Calculated properties

Within rev-vdW-DF2, CH3C(C)C adsorbed on Ru(10-15) is found to have a net charge of the adsorbed species by Bader analysis of -0.85 e, a ΔΦ upon adsorption (1 adsorbate per 1.35 nm²) of -0.14 eV and an ω_max of the adsorbate (harmonic) of 3025 cm-1.

Within transition-state theory on rev-vdW-DF2//r²SCAN+rVV10 (no better than guessing on published processes), the initial uptake of bis(2,4-dimethylpentadienyl)ruthenium after the inhibitor acetic acid (100 Pa; a layer with a one-molecule gap in each cell wherever it stays) on bare Ru(0001) versus amorphous Si₃N₄ with 4.3 NH₂ and 4.3 NH per nm² (partial pressure of the precursor: 10 Pa) (remark: this method missed its lab check on sticking probabilities; first steps on ideal surfaces, not a film's selectivity; one patch of a glass that a learned potential made; the slab has a lower form; this approach missed its lab check on selectivity; uptake on Ru(0001) is rough; uptake on Si3N4 may be too low) is found to have a base-10 logarithm of the uptake rate on Ru(0001) relative to Si₃N₄ at 150 °C of 9.7, a base-10 logarithm of the uptake rate on Ru(0001) relative to Si₃N₄ at 250 °C of 7.7 and a base-10 logarithm of the uptake rate on Ru(0001) relative to Si₃N₄ at 350 °C of 6.4.

Within r²SCAN-D4//ωB97X-D3(BJ), the fragmentation of an isolated SnH₃(SH) molecule into SnH₃⁻ and SH upon electron attachment (remark: not checked against measurements) is found to have a thermochemical onset at 0 K of 1.15 eV.

interstitial C near the interface of SiO₂ with the polar 4H-SiC faces, (0001) and (000-1) (0.9 Å deep in a-SiO₂ on C-face 4H-SiC (000-1), interface 2, bonded to 2 O and 1 Si in charge state +1, to 2 O and 2 Si in charge state -2) was studied in DFT-HSE06 (remark: one site in one model), where its spin-only total magnetic moment of the supercell, charge state 0 equals 0.00 μ_B, its length of the shortest bond formed by the C atom, with O, charge state 0 equals 1.407 Å and its IAO charge on the carbon atom (q = 0) equals 0.12 e.

the reaction Zn(Me-amd)* → Zn* + Me-amd* on Cu(111) (Me-amd: N,N'-dimethylacetamidinate) was studied in harmonic transition-state theory on optB88-vdW//rev-vdW-DF2 (remark: the same calculation in rev-vdW-DF2 missed its lab check on barriers; the saddle has no imaginary mode on a rigid slab), where its log10(kf/s⁻¹) at 200 °C equals 11.9, its log10(kf/s⁻¹) at 300 °C equals 11.9, its log10(kf/s⁻¹) at 400 °C equals 12.0 and its log10(k_rev/s⁻¹) at 300 °C, per site at unit coverages equals 11.4.

Aniline adsorbed on Mo(110) with a (2×1) array of threefold-coordinated O adatoms at a coverage of 0.5 ML (1.12 nm² supercell) was studied in r²SCAN+rVV10, where its difference in cell dipole moment, after minus before adsorption (positive if its positive end points outward) equals 0.59 e Å, its ΔWF upon adsorption equals -0.95 eV, its adsorption-energy ZPE correction equals 0.07 eV and its entropy of adsorption in the harmonic approximation at 250 °C and 1 bar equals -186 J/(mol K).

Within r²SCAN+rVV10, a shorted capacitor of polar (Pca21) Hf0.5Zr0.5O2 (001) between W(110) electrodes (8 cation planes thick, ordered alloy, bcc W strained to fit the film, abrupt single-domain model, polarization counted from cubic fluorite, with 1/2 O removed and 1/2 N added for each outermost cation at its top interface, polarized toward the top interface, planes counted from the interface that the polarization points away from) (remark: not checked against measurements) is found to have a DOS(EF) of cation plane 7 of 0.0094 per eV per cation and a DOS(EF) of cation plane 8 of 0.15 per eV per cation.

an unsupported (111) nanosheet comprising 8 cationic layers of orthorhombic Pca21-Hf₀.₅Zr₀.₅O₂ (polar axis c, Hf and Zr in alternate planes, in-plane lattice relaxed, with areas as cut, bare) was studied in r²SCAN+rVV10 (remark: not checked against measurements), where its ⟨dM–O⟩ for μ_2-O at the positive polar surface equals 2.02 Å, its mean QTAIM charge of O with 2 nearest-neighbour cations at the polarisation's positive face equals -1.28 e, its ⟨dM–O⟩ for μ_3-O at the positive polar surface equals 2.17 Å, its mean QTAIM charge of O with 3 nearest-neighbour cations at the polarisation's positive face equals -1.34 e, its ⟨dM–O⟩ for μ_4-O at the positive polar surface equals 2.18 Å and its mean QTAIM charge of O with 4 nearest-neighbour cations at the polarisation's positive face equals -1.35 e.